## HfSiO₄ in F4̄3m, #216
DFT-PBEsol results
remark: doubtful
lowest optical phonon frequency at Γ (imaginary shown as negative): 40.32 cm-1

## HgZnSe₂ in R3m, #160, +2% equibiaxial strain in (0001)
optB86b-vdW results
lowest optical phonon frequency at Γ (imaginary shown as negative): 26.22 cm-1

## TiO2 in P3221
Buckingham (force field) results
lowest optical phonon frequency at Γ (imaginary shown as negative): 55.50 cm-1

## Fe₃Co₂Ni in Cmmm, #65
MACE-MPA-0 (machine-learned potential) results
lowest optical phonon frequency at Γ (imaginary shown as negative): 90.86 cm-1

## PbGeO₃ in Cmcm, #63
MACE-MPA-0+D3(BJ) (machine-learned potential) results
lowest optical phonon frequency at Γ (imaginary shown as negative): 52.01 cm-1

## ZrSSe, 2D form, lattice parameters set to SnSSe values
DFT-PBEsol results
lowest optical phonon frequency at Γ (imaginary shown as negative): 113.1 cm-1

## CuAu-ordered GaAlN2 in P-4m2, -1% biaxial strain in the (001) plane
vdW-DF results
lowest optical phonon frequency at Γ (imaginary shown as negative): 248.3 cm-1

## wurtzite SiGe in P63mc, +2% uniaxial strain along [1-100]
PW91 results
lowest optical phonon frequency at Γ (imaginary shown as negative): 66.37 cm-1

## SnGeS2 in P4/mmm
PET-MAD-S 1.6 (machine-learned potential) results
lowest optical phonon frequency at Γ (imaginary shown as negative): -166.4 cm-1

## Au₃Cu₅O₄ in C2, #5
SevenNet-l3i5 (machine-learned potential) results
lowest optical phonon frequency at Γ (imaginary shown as negative): 14.72 cm-1

## Al₂Nb in P6/mmm, #191, lattice parameters set to Al₂Mo values
DFT-PBEsol results
lowest optical phonon frequency at Γ (imaginary shown as negative): 110.3 cm-1

## Al3SbAs2 in P3m1, -4.5% biaxial strain in the (0001) plane, other dimensions held
DFT-PBE results
lowest optical phonon frequency at Γ (imaginary shown as negative): 45.64 cm-1